Computed values

Task: estimate the RPBE ΔSCF on r2SCAN+rVV10 geometries result for a surface Mo atom (bonded to O and 10 Mo, and to 2 C of the adsorbate; 1.1 Å below the adsorbate-free surface's top heavy atom) beside intact adsorbed C2H4 on Mo(110), with half a layer of O in threefold hollows (2×1) (coverage 0.89 per nm²) (remark: a bond of the surface opens).
Answer: Mo 3d5/2 core-level binding energy (CLBE, Fermi-level reference, aligned to one measured peak) 228.03 eV and binding energy offset of the molybdenum 3d5/2 photoemission peak from the substrate's own peak 0.14 eV